hybrid DFT (HSE06) run on P42/nmc-phase Hf0.75Zr0.25O2 whose cation sites are 6.25% La and whose O sites are 1.56% vacant, the vacancies compensating the dopant, fully relaxed, single Hf23Zr7La2O63 SQS (remark: not checked against measurements; the tetragonal cell is distorted, and is tetragonal only on average) finished: computed band gap (counting any defect levels) = 5.63 eV
HSE06 on r2SCAN+rVV10 geometries run on 180° polarization domain wall on the (100) plane of orthorhombic HfO2 (space group No. 29, Pca2_1), with the tetragonal pattern reversed and the polar layers in register (remark: not checked against measurements) finished: computed band gap (of a single domain, on the supercell's k-mesh) = 6.11 eV, computed band gap (with the walls, on the supercell's k-mesh) = 5.86 eV, valence band edge relative to a single domain's = 0.20 eV, conduction band edge relative to a single domain's = -0.04 eV